First-principles data

Crystal  Space group  Case  Functional  Remark  Result
YGaSc2Al2N6  C2  at a pressure of 4 GPa  PBE  -  lattice constant a 5.369 Å; lattice constant b 9.437 Å; lattice constant c 5.360 Å; density 5.006 g/cm³; mean distance to the nearest neighbour 2.096 Å; shortest distance from Y to its first shell of neighbours 2.276 Å
TiTa4NbC6  P3m1  -  PET-OMat-S (machine-learned potential)  -  shear modulus (Hill average) 177.7 GPa; Young's modulus (Hill average) 444.7 GPa; elastic constant C11 527.8 GPa; elastic constant C12 172.4 GPa; elastic constant C13 199.3 GPa; elastic constant C33 487.8 GPa
WS3  Pm-3m  +1.5% isotropic strain within the (001) plane  optB88-vdW  without LO-TO splitting  highest zone-center phonon 363 cm⁻¹
HgSiSb2  R3m  lattice fixed to that of PbSiSb2  PBE+D3(BJ)  -  mean distance to the nearest neighbour 2.785 Å; mean distance from the Hg site to its 3 nearest neighbours 3.278 Å